Computed values

## Al substituting for Co at the Σ9 (221)[1-10] symmetric tilt grain boundary in fluorite CoSi2, replacing the most tightly squeezed cobalt atom, one solute atom for every 1.27 nm²
r²SCAN results
remark: not checked against measurements
solute segregation energy, referenced to a substitutional site in bulk CoSi2 (negative values favour segregation): 0.14 eV